First-principles data

1. zinc-blende Si₀.₅Ge₀.₅, Pt substituting for Si, an ordered alloy, charge +1, spin 1/2, about C3v symmetry, nucleus: Si with 4 Ge at 2.39 to 2.41 Å, 4.02 Å from the atom with the most spin, mean of 3 alike: r2SCAN on HSE06 geometries (remark: sensitive to the k-mesh) net unpaired spin inside the atomic Voronoi polyhedron 0.039 electrons
2. Si(100)-(2×1), with one H on each dimer atom, band of the antisymmetric C-H stretch of CH3 bonded to C (2 modes per cell) at the reacting site after the step Si-H* + Ru(EtCp)(dmpd) → Si-Ru(EtCp)* + Hdmpd (dmpd = 2,4-dimethylpentadienyl), 1.2 nm² cell: GGA-PBEsol (remark: the product may have lower forms) avg. bond length (stretching bonds) 1.103 Å
3. A-type lanthanum sesquioxide, Fe substituting for La, charge +1, spin 3, about Cs symmetry, nucleus: La with 7 O at 2.33 to 2.71 Å, 3.38 Å from the atom with the most spin: DD-PBE0 on HSE06 geometries (remark: hardly checked against measurements for such a metal; the isotropic part lacks core polarization) ¹³⁹La isotropic hyperfine coupling constant 4.73 MHz, ¹³⁹La dipolar hyperfine term A_dip (A∥ = A_iso + 2A_dip) 0.58 MHz
4. V_N near the Si₄O₅N₂/Si(001) interface, 3.0 Å into the amorphous Si4O5N2 from interface 2, at a site bonded to 3 Si: TASK (remark: one site in one model; the defect moves or rebonds away from this site; its rebonding leaves an atom further out short of a bond; the same calculation in HSE06 missed its lab check) U_eff (q = 0) 0.31 eV
5. bare RuAl(110), ordered monolayer of the carboxylic acid C12H24O3 (R-COOH → RCOO* + ½ H2, R = 11-hydroxyundecyl), 3.99 molecules per nm², 1 per cell: BEEF-vdW on rev-vdW-DF2 geometries (remark: not checked against measurements; r2SCAN+rVV10's magnetism here may be an artefact) ΔE_rxn per molecule (vs uncoated surface + gas, negative if favourable) -1.75 eV, substrate work function before coating 4.91 eV
6. H loss from adsorbed CH₃CH₂OH to give CH₃CHOH* and H* on Ir(111) after preadsorption of 1.9 C5H5 per nm², 1.61 nm² cell: harmonic transition-state theory on RPBE//rev-vdW-DF2 (remark: the layer has a lower arrangement that the search missed; the reactant is unbound in this method, so this means little) log10 of the forward rate coefficient in s⁻¹ at 200 °C 6.8, log10 of the forward rate coefficient in s⁻¹ at 300 °C 7.8, log10 of the forward rate coefficient in s⁻¹ at 400 °C 8.6
7. ZrO₂ in the polar orthorhombic Pca2_1 structure with N substituted on 3.12% and H on 3.12% of the anion sites, stress-free, Zr32O60N2H2 cell, uniform polarization reversal with the polar and spacer layers swapping roles: r2SCAN+rVV10 mean anion displacement relative to the cations 0.555 Å, effective anion charge averaged over the switching path -1.96 e
8. hydroxylated monoclinic HfO2(001), with 7.6 bridging OH per nm², C atom (in C4H13HfN2O; bonded to 3 H and N; one of 4 alike) of the adsorbed product of the step O-Hf(NMe2)3* + H2O → O-Hf(NMe2)2(OH)* + HNMe2 (earlier: Hf(NMe2)4 binds at O-H and loses NMe2 as HNMe2), coverage 0.95 per nm²: r2SCAN ΔSCF on r2SCAN+rVV10 geometries (remark: its lab check passed, but had no case like this; the product may have lower forms) C 1s core ionization energy (relative to the vacuum level of the surface with no adsorbate, calibrated using one experimental peak) 290.55 eV